Task: estimate the r2SCAN meta-GGA result for kappa-alumina.
Answer: strongest infrared line 591 cm-1, strongest infrared line's intensity 265 km/mol, total infrared intensity 3989 km/mol and highest polar longitudinal frequency 952 cm-1

Q: What does r2SCAN meta-GGA give for LaRhBN (space group P4/nmm, No. 129)?
A: The electron phonon coupling lambda is 0.29, the three lowest branches share of lambda is 22 %, the superconducting temperature is 0.00 K, the superconducting temperature anisotropic is 0.00 K, the Sommerfeld coefficient with phonon enhancement is 2.4 mJ/(K² mol of formula units) and the states of both spins at Fermi level is 0.20 per eV per atom.

Task: estimate the HSE06+SOC result for hole transport in In2GeTe4 (space group I-4, No. 82).
Answer: Seebeck coefficient at 300 K (doping 1e+18 per cm³) 593 μV/K, Seebeck coefficient at 300 K (doping 1e+19 per cm³) 398 μV/K, Seebeck coefficient at 300 K (doping 1e+20 per cm³) 220 μV/K and Seebeck coefficient at 300 K (doping 1e+21 per cm³) 64 μV/K

Task: estimate the HSE06 hybrid DFT result for BaSr2Cr2O8 (space group C2, No. 5).
Answer: electronic permittivity 3.72, refractive index 1.93, birefringence 0.014, reflectance below the gap 0.101 and electronic polarisability 21.1 Å³ per formula unit

Q: What does r2SCAN meta-GGA give for Zr2Cu2In (space group P42/mnm, No. 136)?
A: The mean on site force constant (Zr) is 136 N/m, the mean on site force constant (Cu) is 107 N/m and the mean on site force constant (In) is 98 N/m.

Task: estimate the r2SCAN meta-GGA result for chalcopyrite zinc silicon phosphide.
Answer: thermal expansion at 300 K (a) 6.6 ppm/K, thermal expansion at 300 K (b) 6.6 ppm/K and thermal expansion at 300 K (c) 3.1 ppm/K
Experiment gives it a linear thermal expansion coefficient of 4.4 10⁻⁶/K (chalcopyrite, polycrystal, 298 K) and a linear thermal expansion coefficient of 3.5 10⁻⁶/K (along c, 300 to 1400 K).

Q: What does r2SCAN meta-GGA give for niobium pyrophosphate (NbP2O7) (space group P21, No. 4) (at a temperature of 600 K)?
A: The cubic forces at classical thermal displacements percent of harmonic is 19, the four phonon percent of heat carrying phonons scattering is 35 and the tunnelling percent of conductivity is 41.

Task: estimate the r2SCAN+SOC result for holes in Ag3AsSe4 (space group I-42m) (remark: The undoped crystal's own electrons and holes change the coefficient by 10 μV/K or more up to 10¹⁹ per cm³ at 300 K, up to 10²⁰ at 600 K and up to 10²⁰ at 900 K, and the second set's often at heavier doping and lower temperature too. Those values, of which some even have their sign reversed, hang on the gap, and on giving electrons and holes the same relaxation time. r2SCAN usually makes a gap too narrow. HSE06 gives these bands a gap of 0.56 eV).
Answer: Seebeck coefficient at 300 K (doping 1e+18 per cm³) -33 μV/K, Seebeck coefficient at 300 K (doping 1e+19 per cm³) 214 μV/K, Seebeck coefficient at 300 K (doping 1e+20 per cm³) 194 μV/K and Seebeck coefficient at 300 K (doping 1e+21 per cm³) 93 μV/K